Simulation summary

Cs1 K1 Se1 in P42/mmc was studied in GGA-PBEsol, where its lowest Γ-point phonon frequency excluding acoustic modes (imaginary reported as negative) equals 48.23 cm⁻¹, its one-third of the trace of the high-frequency dielectric tensor equals 3.569 and its isotropically averaged refractive index n(λ → ∞) equals 1.889.